DFT results

Calculations on HfSi2C3 [P63mc] with HSE03 yield a calculated E_gap of 1.5 eV.
Calculations on HfGeSi2O8 [Pmmm] (at a pressure of 5 GPa) with r²SCAN yield a calculated E_gap of 2.4 eV.